Computed values

Nb4N3 [I4/mmm], chlorine trapped by the nitrogen vacancy, most favorable of the nonequivalent N sites, Cl surrounded by 6 Nb and 8 N, counting the cost of creating the vacancy, Cl supplied by HCl with H2 evolution, N chemical potential from its elemental phase | r²SCAN+rVV10 on rescaled r²SCAN geometries (remark: not checked against measurements) | heat of solution without zero-point correction 5.09 eV | solution energy E_sol with r²SCAN ZPE 5.10 eV
cassiterite (SnO2), complex formed by tin-site tantalum and a vacancy on the tin sublattice, lowest-energy configuration for each charge state | DD-r²SCAN (remark: the supercell may bias an open shell's anisotropy; not checked against measurements) | lowest of the three principal elastic dipole components, charge -2, Fermi level pinned to the VBM (positive = lattice dilation) 1.9 eV | median eigenvalue of Pij for q = -2 and EF = Ev (positive = lattice expansion) 6.5 eV | largest eigenvalue of the defect force-dipole tensor at charge -2, with the Fermi level at the valence band edge (positive when the defect expands the lattice) 14.9 eV
bixbyite In2O3 [Ia-3], complex formed by indium-site titanium and a native oxygen interstitial, charge +1, on the In site with 6 O at 2.13 to 2.23 Å, atom: O with 1 O at 1.47 Å, 1 Ti at 2.02 Å and 2 In at 2.21 to 2.33 Å, bonded to the defect's own O | PBEsol ΔSCF on r²SCAN geometries (remark: such values missed their lab check) | O 1s core-level shift relative to the perfect crystal 2.81 eV
zinc blende ZnS, sulfur-site carbon | DD-RSH-CAM (remark: this charge state isn't settled) | shortest C–Zn separation, defect charge 0 2.06 Å | magnitude of the C displacement from its lattice site for defect charge 0 0.10 Å | shortest C–Zn separation, defect charge -1 2.00 Å | magnitude of the C displacement from its lattice site for defect charge -1 0.10 Å | shortest C–Zn separation, defect charge -2 1.94 Å | magnitude of the C displacement from its lattice site for defect charge -2 0.02 Å
non-polar orthorhombic (Pbcn) HfO2 with S on 6.25% of the anion sites, Hf32O60S4 supercell, zero stress | GGA-PBEsol (remark: not checked against measurements) | energy above the polar orthorhombic phase (Pca2_1) 14.2 meV per formula unit
CHCHCCHO* dissociation to CHCHCCO* + H* at the (100) surface of rhodium | r²SCAN+rVV10//rev-vdW-DF2 (remark: not checked against measurements) | energy of reaction with all species adsorbed separately 0.26 eV
initially unpassivated silicon (111), 2×2 adatom model with rest atoms, after adsorbing 10.4 iodine atoms per nm², reaction 1/2 I2(g) → I(surface), 1.53 nm^2 surface supercell | r²SCAN+rVV10 (remark: this method missed its lab check on metals; a rebuilt layer, which a real surface needn't reach) | mean energy change of the reaction on going from zero to this coverage -1.28 eV | mean reaction energy between 7.8 nm⁻² and this coverage -0.03 eV
Al(CH3CH(CH2)CH3)I2 adsorbed on Al/Cu-terminated η2-CuAl(001) (axes b < c < a) | RPBE//rev-vdW-DF2 (remark: the same calculation in rev-vdW-DF2 missed its lab check on binding energies) | ΔG_ads (harmonic approximation, 200 °C, 10 Pa) 0.28 eV | ΔG_ads (harmonic approximation, 300 °C, 10 Pa) 0.57 eV | ΔG_ads (harmonic approximation, 400 °C, 10 Pa) 0.86 eV